HSE06 on r2SCAN geometries gives an O atom (bonded to 1 In, 1 Ga and 1 Zn at 1.91 to 2.06 Å) in amorphous InGaZnO4 with a low mass density of 5.53 g cm⁻³ (pristine, quenched model 1) (remark: such values missed their lab check; a learned potential made the glass) an oxygen-17 quadrupolar coupling C_Q of 3.42 MHz.